According to r2SCAN, the (100) surface plane of triclinic Ag<sub>2</sub>Cr<sub>2</sub>O<sub>7</sub> (silver dichromate) (P-1) (O-terminated, with O and O beneath, from the bulk band edges) has an electron affinity of 5.62 eV.